Simulation summary

| Compound | Symmetry | Theory | Result |
|---|---|---|---|
| Ba2Fe(BO3)2 | P-1 | r²SCAN+U shifted to the HSE06 gap | long-wavelength refractive index 1.84; high-frequency dielectric constant 3.37; real refractive index (589 nm) 1.86; long-wavelength refractive-index anisotropy 0.081; optical birefringence at 589 nm 0.086; V-number 49 |
| Cs3TlCl6 | P21/c | HSE | calculated direct gap Eg^dir 4.06 eV; calculated Eg^SOC 3.89 eV; calculated min. direct gap (incl. SOC) 4.07 eV |
| CrSbI6 | C2 | r²SCAN+U+rVV10 | spontaneous magnetization 0.11 T |
| AgPdSn2F11 | C2/m | r²SCAN | NN Sn–F separation 1.92 Å; NN Pd–F separation 2.17 Å; NN Ag–F separation 2.32 Å |
| Y4Ni2GaGe4 | C2/m | r²SCAN | modulus of rigidity (G) 59.7 GPa; Young's modulus (Y) 148 GPa; Poisson's ratio ν 0.24; crystallographic density Dx 6.50 g/cm3; bulk modulus (K) 95.3 GPa; universal anisotropy index A^U 0.32 |
| Bi2FeSbO8 | Cmmm | r²SCAN+U | worst-axis resistivity scaling figure of merit ρ0 × λ 60.3 ×10⁻¹⁶ Ω m²; spin polarization P of the electric current 17 % |
| CoNiPd4 | Cmmm | r²SCAN | imaginary part of the interband dielectric function at 3 eV 11; imaginary part of the interband dielectric function at 5 eV 5.0 |
| Ti3TaGa2N2 | P3m1 | r²SCAN | electric field gradient Vzz at Ta 8.41 ×10²¹ V/m²; Ta quadrupolar asymmetry parameter ηQ 0.00; Ta quadrupolar coupling magnitude 645 MHz; highest Ta NQR frequency 138 MHz |